The point defect C_O in sapphire (Al₂O₃) (net spin moment: 2 μB for charge 0, 1 μB for charge -1) was studied in HISS (remark: such values missed their lab check), where its vertical emission energy for radiative electron capture at charge state 0 equals 3.46 eV, its vertical absorption energy for exciting an electron from the defect at charge -1 to the conduction band equals 6.55 eV, its Eem^vert (h⁺ capture, initial q = -1) equals 2.90 eV and its vertical optical ionization energy, hole to the valence band, initial charge state 0 equals 5.98 eV.

Al on Ga's site next to Li on Zn's site in InGaZnO4 (P2/m) (with its cations ordered, net spin 2 μB at charge +1 and 1 μB at charge 0) was studied in DD-r²SCAN (remark: the pair isn't bound at some charges; such values missed their lab check), where its vertical emission energy for radiative electron capture at charge state +1 equals 1.86 eV and its vertical optical ionization energy, hole to the valence band, initial charge state +1 equals 2.22 eV.